r2SCAN+rVV10 gives the band of the O-H stretch of hydrogen-bonded OH bonded to Si (one mode per cell) at the reacting site before the step Zr-O-H* + Hf(NMe2)4 → Zr-O-Hf(NMe2)3* + HNMe2 (earlier: ZrCl4 binds at O-H and loses Cl as HCl, then H2O replaces the grafted group's Cl with OH, releasing HCl (three times)) on (101)-oriented alpha-cristobalite SiO₂ with 4.9 Q3 Si-OH surface sites per nm² (cell area 1.6 nm²) (remark: not checked against measurements) an infrared band strength per cell for out-of-plane polarisation of 250 km/mol.